First-principles data

(Sr, Sn)-codoped w-GaN with Sr on 12.5% and Sn on 12.5% of cation sites (stress-free, Ga36Sr6Sn6N48 SQS supercell, one configuration) was studied in HSE06 (remark: the same calculation in r2SCAN+rVV10 missed its lab check), where its ε∞ (E ⊥ c) equals 5.55 and its high-frequency dielectric constant parallel to the c axis equals 5.63.
CH2C(C)OH* on Rh(211) was studied in RPBE//rev-vdW-DF2 (remark: the same calculation in rev-vdW-DF2 missed its lab check), where its formation energy w.r.t. CH4(g) + H2O(g) + H2(g) equals 4.06 eV.
Within PBEsol ΔSCF on r2SCAN+rVV10 geometries, a surface Hf atom (bonded to 6 O, and to F of the adsorbate; 0.8 Å below the adsorbate-free surface's top heavy atom) beside intact adsorbed MoF6 on bare (-111) surface of monoclinic HfO2 (coverage = 0.76/nm2) (remark: its lab check passed, but had no case like this; at best metastable, as a reacted form is lower; less sure for a transition metal in a compound) is found to have a Hf 4f7/2 binding energy shift relative to the substrate peak of -0.04 eV.
the gas-phase reaction ScEt3 + NH3 → ScEt2(NH2) + C2H6 was studied in transition-state theory on r2SCAN-D4//PBE0-D3(BJ) (remark: not checked against measurements; the reactants first form a complex; the barrier from the reactants' complex may be much higher), where its log10 of the effective first-order rate constant in s⁻¹ for 100 Pa of coreactant at 400 °C equals 6.4.
Within transition-state theory on optB88-vdW//r2SCAN+rVV10, the reaction O-[C3H9Si]* + MoCl5 → O-MoCl4* + [C3H9Si]Cl at a full inhibitor layer of (dimethylamino)trimethylsilane (bound by SiMe3(NMe2) + H* → SiC3H9* + C2H7N; 2.7 per nm²) on a-Al2O3 slab with 7.2 surface OH per nm² (lateral cell area 1.11 nm², under 10 Pa of gas) (remark: not checked against measurements; one patch of a glass that a learned potential made; the slab has a lower form; with estimated vibrations) is found to have a log10 of the rate constant from the adsorbed state in s⁻¹ at 400 °C of 0.1.
a two-atom system of uncharged B and V in free space (lowest unrestricted SCF solution located) was studied in scalar-relativistic ωB97M-V (remark: unlike r2SCAN's), where its N↑ − N↓ at 0.4 Å separation equals 2, its N↑ − N↓ at 0.45 Å separation equals 2, its N↑ − N↓ at 0.5 Å separation equals 2, its N↑ − N↓ at 0.6 Å separation equals 2, its N↑ − N↓ at 0.7 Å separation equals 2 and its N↑ − N↓ at 0.8 Å separation equals 2.
Within r2SCAN, an O atom (bonded to 1 In, 1 Ga and 1 Zn; 2.55 Å from the defect) at an O vacancy holding one H (charge -1; as H on metal; the missing O was bonded to 1 Ga and 2 Zn; nearest metals Zn at 1.9 Å, Ga at 2.0 Å, Zn at 2.1 Å, Ga at 2.6 Å and Zn at 2.9 Å) in amorphous InGaZnO4 (a-InGaZnO4) (remark: not checked against measurements; a learned potential made the glass; metals trap two of the electrons, and in HSE06 such forms are almost never as stable as charge +1; includes a lasting rearrangement of the glass; without the cell's charged background, about 0.2 eV higher per unit of positive charge; with the core hole its sign may differ) is found to have an initial-state O 1s binding energy relative to the average for oxygen in the defect-free film of -0.18 eV and an initial-state oxygen 1s core-electron binding energy minus that of the same atom without the defect of 0.06 eV.
Within rev-vdW-DF2, Pt-substituted Ir(111) (one host atom replaced in the top layer) (remark: this method missed its lab check on pure metals) is found to have a formation energy of substitutional Pt on the Ir site (referenced to the elemental solids) of -0.34 eV and an E_seg (vs. equivalent site 4.4 Å deep, negative when this site is preferred) of -0.55 eV.
Sn replacing Si complexed with a H interstitial (Sn_Si–H_i) in quartz (SiO2) (space group P3221) (defect charge -1, C1 point symmetry) was studied in HSE06 at r2SCAN's lattice, where its bond length r(H–O) at the defect centre (72-site cell, one-point Brillouin-zone sampling) equals 0.988 angstrom and its r(H···O) (defect H to nearest acceptor it faces, 72-site cell, 1×1×1 k-mesh) equals 1.529 angstrom.
Within r2SCAN+rVV10 with HSE06 band edges, O replacing Se (O_Se) in As2Se3 (space group C2/m) (at the 4i position with 3 As nearest neighbours at 2.64 Å on average) (remark: a lower state may be missing; this method missed its lab check) is found to have a (0/2-) defect level above the top of the valence band of 0.67 eV and a (0/2-) defect level below the bottom of the conduction band of 0.39 eV.
a wurtzite-structured GaN(0001) thin film with rhenium (0001) top and bottom electrodes shorted together (8 cation planes thick, hcp Re strained to fit the film, abrupt single-domain model) was studied in LDA on r2SCAN+rVV10 geometries (remark: the same calculation in HSE06 missed its lab check; a band edge may be pinned at the Fermi level; in GaN, electron barriers came out too high and hole barriers too low), where its Φn (P pointing away from the interface) equals 0.15 eV, its n-type SBH (polarization into the interface) equals 1.03 eV, its hole Schottky barrier height with polarization pointing away from the interface equals 1.79 eV and its hole barrier Φh at the interface with positive bound polarization charge equals 0.92 eV.
Within r2SCAN, W at the Ru(0001)/TiN(111) coincidence interface with Ti-terminated TiN (most favorable segregation site, 1 solute per 1.01 nm², supercell with 16:13 surface cells, rotation angle 13.9°, in-plane strains in TiN of 0.3% and 0.3%) (remark: an idealized interface, with no sites tried inside the TiN) is found to have a r_min(W–Ru) measured from the solute of 2.64 angstrom, a Bader partial charge of the W impurity atom of 0.92 e, a local magnetic moment of the W solute from Hirshfeld analysis of 0.00 μ_B and a Voronoi polyhedral volume of the W solute atom of 13.7 Å^3.